Calculated properties

| Formula | Space group | System | Method | Remark | Calculated E$_{g}$ [eV] |
|---|---|---|---|---|---|
| silver arsenide (Ag$_{8}$As) | I4/mmm, no. 139 | (100) surface, 13.0 Å slab | DFT-HSE06 | - | 0.0 |
| (110) half-Heusler LuPtSb surface | F$\bar{4}$3m, no. 216 | 6.8 Å slab | HISS | - | 0.3 |
| lithium barium silver phosphide (LiBa$_{2}$AgP$_{2}$) | P$\bar{6}$m2, no. 187 | - | DFT-PBEsol | - | 0.5 |
| titanium tantalum nickel silicide (TiTaNi$_{2}$Si$_{2}$) | Amm2, no. 38 | - | DFT-HSE06 | - | 0.0 |
| lanthanum scandium carbide (LaScC) | Pmmn, no. 59 | (010) surface, 13.7 Å slab | DFT-HSE06 | - | 0.0 |
| La$_{2}$Rh$_{2}$Au intermetallic | P4/mbm, no. 127 | (100) surface, 11.1 Å slab | HSEsol+SOC | - | 0.0 |
| zirconium nickel germanide (Zr$_{2}$NiGe$_{2}$) | C2/m, no. 12 | - | DFT-PBEsol | - | 0.0 |
| Ti$_{2}$Rh$_{3}$Cu intermetallic | P$\bar{3}$m1, no. 164 | (10$\bar{1}$0) surface, 7.4 Å slab | r2SCAN+SOC | - | 0.0 |
| scandium gallium fluoride (Sc$_{2}$GaF$_{9}$) | P$\bar{3}$m1, no. 164 | - | DFT-HSE06 | - | 9.1 |
| Ta2SnO6 | C2/m | (110) surface, 10.6 Å film | DFT-HSE06 | doubtful: the cells may differ in a second way, such as a distortion that only some of them made, so their differences needn't come from the stated change | 3.8 |
| hafnium titanium tin sulfide (Hf$_{2}$TiSnS$_{8}$) | C2/m, no. 12 | two-dimensional structure, 2 monolayers | HSE06+D3(BJ) | - | 1.4 |
| titanium tungsten phosphide (Ti$_{2}$WP$_{2}$) | P4/mbm, no. 127 | - | DFT-HSE06 | - | 0.0 |
| calcium rhodium antimonide (CaRhSb$_{2}$) | P4/nmm, no. 129 | (100) surface, 4.3 Å slab | vdW-DF3-opt1 | - | 0.0 |
| tantalum selenide (Ta$_{2}$Se$_{5}$) | Pmmn, no. 59 | - | Hartree-Fock | - | 7.2 |
| LaAu$_{2}$Ag$_{2}$ intermetallic | I4/mmm, no. 139 | - | DFT-HSE06 | - | 0.0 |
| GaAl$_{7}$Sb$_{7}$As | Pmm2, no. 25 | - | r2SCAN50 | - | 3.0 |
| TaMo$_{7}$ intermetallic | R$\bar{3}$m, no. 166 | (10$\bar{1}$0) surface, 6.4 Å slab | r2SCAN+D3(BJ) | - | 0.0 |
| strontium palladium silicide (SrPd$_{2}$Si$_{2}$) | - | (100) surface slab, around 8 angstroms thick, outermost palladium swapped out for zinc | HISS+SOC | - | 0.0 |
| Ba$_{2}$AgSbO$_{6}$ | I4/m, no. 87 | - | TM | - | 0.8 |
| (001) IrSbP surface | P2$_{1}$/c, no. 14 | 8.6 Å slab | WC | - | 0.0 |
| manganese aluminum telluride (MnAlTe$_{4}$) | P2/m, no. 10 | two-dimensional structure, layer number N = 1 | DFT-HSE06 | - | 0.0 |
| TaPt$_{4}$ intermetallic | I4/m, no. 87 | (110) surface, 13.3 Å slab | DFT-HSE06 | - | 0.0 |
| (11$\bar{2}$0) WTiSiC$_{3}$ surface | P3m1, no. 156 | 4.7 Å slab | DFT-HSE06 | - | 0.3 |
| Ta$_{5}$W intermetallic | Cmmm, no. 65 | (010) surface, 6.9 Å slab | BEEF-vdW | - | 0.0 |